DFT results

Formula	Case	Functional	Remark	C_Q (e²qQ/h) of ⁶⁷Zn [MHz]	EFG asymmetry parameter η
underdense amorphous InGaZnO₄ of density 5.53 g/cm³	Zn atom (bonded to 5 O; 2.57 Å from the defect) at interstitial H (charge -1; as a hydroxyl; nearest metals Zn at 2.4 Å, Zn at 2.6 Å, In at 2.8 Å, Zn at 3.2 Å and In at 3.3 Å)	r2SCAN	such values missed their lab check; a learned potential made the glass; metals trap two of the electrons, and in HSE06 such forms are almost never as stable as charge +1	16.7	0.72